α-Al$_2$O$_3$, Y–Y defect pair (YAl–YAl), ground-state configuration in each charge state / HSE06 (remark: the supercell may bias an open shell's anisotropy; not checked against measurements) / lowest principal elastic dipole moment at charge +1 and E$_F$ = E$_v$ (positive sign: defect expands the lattice) 31.9 eV / middle principal elastic dipole moment at charge +1, Fermi level at VBM (sign convention: positive expands the crystal) 42.9 eV / highest principal component of the elastic dipole tensor, P$_{max}$ (charge state +1, Fermi level at the valence band maximum, positive for expansion of the host) 48.6 eV
SiO$_2$/Si$_{0.75}$Ge$_{0.25}$(001) strained to Si, Ge atom (bonded to 3 Si at 2.41 to 2.53 Å and 1 Ge at 2.43 Å; 3.6 Å from the defect's centre; 6.5 Å into the Si0.75Ge0.25 from the other interface) at a Si vacancy (charge 0; 8.9 Å into the Si0.75Ge0.25 from the interface) in a stack / r²SCAN ΔSCF on HSE06 geometries (remark: atoms' shifts narrowly missed their lab check; one small model of the interface; the alloy is an ordered stand-in) / ΔBE (Ge 2p, same atom, with defect minus without) -0.02 eV